Relaxed structures from a DFT study of these cases:
- a Si dangling bond (backed by three N) with added NH2 near the interface of Si3N4 on the polar faces of GaN
- a Si dangling bond (backed by three N) near the interface of Si3N4 on the polar faces of GaN

They can include metastable forms and reference structures, such as a clean host or a free molecule. Learned potentials proposed many of the starting structures, and made any amorphous part.

A periodic cell (Ga75H22N147Si50), relaxed in HSE06:
294
Lattice="11.4786 0 0 -0.4415 11.4701 0 -0.2932 -0.2245 23.9293" pbc="T T T"
H 7.254 10.298 0.022
N 10.168 1.23 0.45
N 0.039 6.629 0.543
N 9.195 4.404 0.693
N 7.002 1.965 0.82
N 3.85 2.71 0.841
N 0.771 3.563 0.842
N 6.134 4.979 0.771
N 2.173 8.856 0.838
N 10.544 9.634 0.792
N 4.313 11.085 0.772
N 1.692 0.43 0.863
N 3.063 5.775 0.89
N 8.311 7.355 0.93
N 5.272 8.076 0.902
N 7.424 10.4 1.01
Ga 8.747 2.498 1.257
Ga 9.236 10.97 1.321
Ga 6.537 0.268 1.449
Ga 0.41 1.678 1.365
Ga 5.699 3.17 1.417
Ga 10.962 4.875 1.42
Ga 4.759 6.261 1.424
Ga 1.788 7.029 1.371
Ga 10.141 7.838 1.352
Ga 0.845 10.18 1.395
Ga 3.384 0.897 1.453
Ga 2.591 4.08 1.469
Ga 7.852 5.559 1.46
Ga 3.924 9.337 1.493
Ga 7.006 8.614 1.563
N 0.358 1.741 3.341
N 8.802 2.505 3.275
N 10.972 4.832 3.341
N 10.109 7.845 3.315
N 9.223 10.938 3.301
N 6.537 0.194 3.403
N 3.48 0.946 3.405
N 5.658 3.26 3.375
N 2.574 3.999 3.411
N 7.879 5.549 3.381
N 4.82 6.316 3.392
N 1.694 7.089 3.356
N 3.913 9.364 3.413
N 0.817 10.121 3.367
N 7.007 8.612 3.467
Ga 1.686 0.45 3.985
Ga 10.095 1.236 3.995
Ga 7.017 1.994 3.958
Ga 3.905 2.732 4.03
Ga 0.806 3.509 4
Ga 9.215 4.268 3.983
Ga 6.107 5.029 4.024
Ga 3.027 5.805 3.982
Ga -0.049 6.601 4.019
Ga 8.355 7.333 4.019
Ga 2.125 8.861 4.023
Ga 10.533 9.646 3.978
Ga 7.459 10.427 4.009
Ga 5.233 8.084 4.06
Ga 4.348 11.156 4.057
N 7.008 1.987 5.931
N 9.215 4.275 5.935
N 3.022 5.805 5.948
N 10.528 9.647 5.938
N 1.688 0.457 5.959
N 10.093 1.223 5.958
N 3.903 2.742 5.979
N 0.808 3.511 5.955
N 6.116 5.032 5.965
N -0.067 6.582 5.965
N 8.343 7.343 5.96
N 5.228 8.096 5.994
N 2.131 8.875 5.971
N 7.455 10.414 5.961
N 4.344 11.159 6
Ga 6.56 0.209 6.599
Ga 3.446 0.964 6.619
Ga 0.38 1.731 6.621
Ga 8.763 2.493 6.586
Ga 5.674 3.243 6.591
Ga 2.577 4.023 6.598
Ga 10.979 4.788 6.591
Ga 7.885 5.552 6.566
Ga 4.784 6.299 6.599
Ga 1.712 7.085 6.592
Ga 10.102 7.877 6.603
Ga 7.004 8.624 6.578
Ga 3.895 9.371 6.612
Ga 0.808 10.151 6.618
Ga 9.216 10.911 6.611
N 8.756 2.498 8.539
N 5.665 3.238 8.543
N 10.988 4.791 8.543
N 7.877 5.565 8.503
N 4.786 6.289 8.546
N 1.713 7.088 8.534
N 6.995 8.628 8.523
N 6.546 0.196 8.561
N 3.444 0.966 8.574
N 0.386 1.728 8.594
N 2.574 4.019 8.556
N 10.105 7.904 8.552
N 3.889 9.357 8.551
N 0.812 10.149 8.588
N 9.211 10.91 8.572
Ga 9.202 4.301 9.13
Ga -0.058 6.601 9.139
Ga 8.332 7.354 9.123
Ga 5.232 8.082 9.138
Ga 10.083 1.229 9.192
Ga 6.991 1.981 9.188
Ga 3.895 2.751 9.211
Ga 0.829 3.515 9.236
Ga 6.125 5.018 9.157
Ga 3.01 5.801 9.195
Ga 2.129 8.86 9.217
Ga 7.44 10.399 9.188
Ga 4.317 11.142 9.173
Ga 1.704 0.442 9.277
Ga 10.543 9.679 9.283
N 8.339 7.375 11.038
N 10.057 1.245 11.133
N 9.193 4.341 11.055
N 6.136 4.985 11.109
N 2.998 5.805 11.14
N -0.067 6.635 11.059
N 5.242 8.047 11.075
N 4.275 11.093 11.109
N 6.989 1.965 11.157
N 3.891 2.757 11.166
N 0.82 3.529 11.232
N 2.137 8.834 11.174
N 7.424 10.396 11.159
N 1.712 0.427 11.256
N 10.547 9.742 11.316
Ga 6.47 0.16 11.714
Ga 8.77 2.566 11.701
Ga 10.955 4.868 11.654
Ga 7.866 5.622 11.72
Ga 4.791 6.251 11.7
Ga 10.084 7.897 11.734
Ga 6.995 8.587 11.701
Ga 3.923 9.282 11.738
Ga 0.348 1.711 11.841
Ga 5.659 3.218 11.771
Ga 1.667 7.053 11.813
Ga 3.484 0.963 11.855
Ga 2.596 4.052 11.909
Ga 9.122 11.003 11.861
Ga 0.922 10.106 12.003
H 3.736 1.114 13.44
H 0.21 1.51 13.383
N 6.097 0.019 13.548
N 8.949 2.952 13.553
N 10.79 5.199 13.588
N 8.075 5.768 13.64
N 4.999 6.1 13.599
N 9.983 7.813 13.631
N 6.976 8.273 13.59
N 1.386 7.133 13.734
N 4.043 8.684 13.725
N 2.928 4.275 13.787
N 9.018 0.005 13.938
N 5.558 3.135 13.87
H -0.026 4.533 14.012
N 1.55 9.816 13.953
H 6.526 3.391 14.093
Si 9.154 4.571 14.085
H 4.25 9.615 14.113
Si 8.39 7.41 14.151
Si 5.477 7.616 14.177
Si 4.524 4.648 14.346
Si -0.23 6.835 14.265
H 0.426 2.64 14.459
Si 2.37 8.341 14.471
H 9.31 10.976 14.488
Si 5.596 1.342 14.583
Si 6.951 11.193 14.617
Si 8.835 1.72 14.718
N 0.534 3.386 15.148
N 7.251 1.386 15.281
Si 2.153 3.901 15.255
Si 0.883 10.589 15.254
N 1.509 0.794 15.511
N 10.662 10.637 15.684
N 3.341 2.731 15.832
N 9.207 4.319 15.751
N 4.653 0.471 15.904
N 10.093 1.828 15.92
N 5.675 7.675 15.882
N 8.451 7.836 15.865
N 6.583 10.187 15.919
N -0.405 6.783 16.014
N 4.655 4.83 16.078
Si 10.61 3.45 16.184
N 2.795 8.044 16.154
Si -0.108 0.793 16.289
Si 3.009 1.169 16.276
H 9.035 5.091 16.378
N 1.916 5.246 16.377
Si 7.03 8.606 16.431
H 6.789 6.026 16.795
Si 9.797 7.575 16.909
Si 4.36 7.922 16.89
N 1.283 10.018 16.891
Si 5.268 10.869 16.919
Si 4.495 3.331 16.966
H 6.402 2.076 17.067
Si 3.392 5.394 17.194
Si 0.477 5.747 17.152
Si -0.365 10.187 17.301
N 4.241 9.574 17.513
N 11.075 4.202 17.623
Si 2.508 9.156 17.594
N 5.669 2.372 17.715
N 6.731 5.909 17.79
N 2.586 1.35 17.923
N 10.299 8.907 17.943
N -0.136 0.302 18.008
H 6.04 5.216 18.005
N 9.441 6.42 18.113
N 3.976 6.707 18.095
N 7.102 8.798 18.137
N 6.841 0.131 18.173
N 3.475 4.002 18.193
H 2.043 0.608 18.337
N 0.633 6.753 18.576
H 8.756 2.155 18.749
Si 2.683 2.716 18.943
Si 8.012 5.948 18.86
Si 7.37 10.373 18.881
N 9.693 2.199 19.135
Si 10.121 3.874 19.093
Si 5.888 1.284 19.15
N 2.12 8.847 19.332
Si 10.386 0.67 19.432
Si 10.614 6.519 19.391
N 8.446 4.415 19.46
N 8.985 10.672 19.508
Si 10.116 9.295 19.644
Si 6.529 8.096 19.671
Si 4.283 6.276 19.813
Si 1.629 7.261 19.931
N 4.992 -0.082 19.951
N 1.333 3.023 19.992
N 3.864 2.271 20.088
N 10.998 4.985 20.085
N 5.439 4.895 20.176
N 4.918 7.911 20.239
N 2.586 5.855 20.288
N 7.534 6.858 20.262
N 9.925 7.772 20.332
N 6.655 9.73 20.311
N 6.422 2.473 20.366
N 2.156 0.316 20.508
Si 7.15 4.023 20.481
Si 1.174 4.658 20.635
N -0.011 9.89 20.584
Si 1.734 10.058 20.574
Si 3.792 0.718 20.799
Si 4.916 3.358 20.755
Si 4.81 9.723 20.79
Si 1.148 1.59 21.068
H -0.368 10.696 21.11
N 11.01 0.924 21.153
N 0.718 7.355 21.548
Si 8.714 7.373 21.478
H 0.172 8.213 21.499
N 3.159 9.876 21.662
Si 7.28 10.08 21.908
N 8.384 0.272 22.152
N 7.369 4.29 22.208
N 0.801 4.823 22.341
N 8.228 8.744 22.331
N 4.526 3.619 22.411
N 9.563 6.017 22.364
N 5.548 10.135 22.395
H 7.58 0.812 22.485
N 4.09 0.929 22.473
Si 9.82 1.25 22.511
N 10.135 3.028 22.53
N 1.69 2.292 22.551
H 5.486 6.104 22.567
Si -0.149 6.226 22.645
Si 8.984 4.392 22.85
Si 4.07 10.816 22.949
Si 5.787 4.711 22.952
Si 3.44 2.393 23.05
Si 0.393 3.346 23.05
H 1.934 8.631 23.748
H 10.175 9.392 23.703
H 5.02 7.903 23.814
H 7.967 7.29 23.85
